First-principles data

crystal & symmetry & case & method & remark & result & experiment \\
\hline
W4S7Te & #8 & freestanding sheet, 1-layer-thick film & WC & - & calculated band-gap energy 1.75 eV & - \\
WTiMoS6 & #8 & - & PBE+D3(BJ) & - & lattice parameter a 14.97 angstrom; b lattice parameter 3.190 angstrom; c lattice constant 6.956 angstrom; mass per unit volume 5.517 g cm⁻³; average nearest-neighbor distance 2.391 angstrom; β angle of the conventional unit cell 109.6 degrees & - \\
TiGeN2O & Cc & - & revPBE & doubtful: it includes the strain energy of another functional's geometry & formation energy referenced to the Cmc21 phases of Ti2N2O and Ge2N2O 25.26 meV/atom & - \\
SnGe2S5O & #1 & - & GGA-PBEsol & doubtful & hole effective mass (harmonic mean over directions) 1.121 m₀ & - \\
Cu3Au-type Cu3Pt & - & - & GGA-PBEsol & - & average volume per atom 12.3 Å3/atom & - \\
cotunnite-type strontium hydride(0 0 1) slab & #62 & d_slab = 7.2 Å & HSE06@PBE & - & calculated minimum direct band gap 4.052 eV & - \\
Cd3HgTe4 & #8 & - & GGA-PBEsol & - & average distance from Te to its 4 nearest neighbors 2.815 angstrom & - \\
zirconium titanate & - & (001) thin film, thickness ≈ 8 Å, indexed as {001} in the underlying tetragonal cell & HSE & - & calculated band-gap energy 3.95 eV & - \\
ruthenium(10-10) slab & - & d_slab = 7.0 Å & PW91 & doubtful: it includes the strain energy of another functional's geometry & surface energy γ 3.04 J m-2 & - \\
MnVO4 & #65 & neutral manganese vacancy defect (Va_Mn), 24-atom supercell, referenced to the pure elements & DFT-LDA & doubtful: it includes the strain energy of another functional's geometry & defect formation enthalpy ΔH_f 5.03 eV & - \\
layered α-lithium aluminate & - & biaxial ε_∥ = +1% in (0001) ∥ {111}_cubic & GGA-PBEsol & - & calculated width of the largest electronic gap close to E_F 6.093 eV; calculated HOMO-LUMO gap 6.093 eV & - \\
FePtNi6 & #123 & iridium-on-platinum substitution (IrPt), 1/4 substitution & PET-OMat-S (machine-learned potential) & - & substitution energy E_sub 0.45 eV & - \\
HfSnO4 & Cmmm & (010) surface, 13.6 Å film & HSE06@PBE & - & electron affinity (EA) 5.06 eV & - \\
titanium orthosilicate(1 0 0) slab & #65 & d_slab = 9.4 Å & DFT-LDA & - & surface energy γ 1.22 J m-2 & - \\
TiNbO4 & Cmmm & (010) surface, 6.7 Å film & MACE-MPA-0 (machine-learned potential) & - & surface energy γ 0.43 J m-2 & - \\
SiGe & #119 & (001) biaxial strain, ε_∥ = -0.8% & HSE06@PBE & - & calculated width of the largest electronic gap close to E_F 0.945 eV; calculated HOMO-LUMO gap 0.945 eV & Si0.5Ge0.5 (alloy, amorphous): optical gap = 1.45 eV (film, hydrogenated a-Si,Ge:H, about 50 at.% Ge, glow discharge, Tauc plot) \\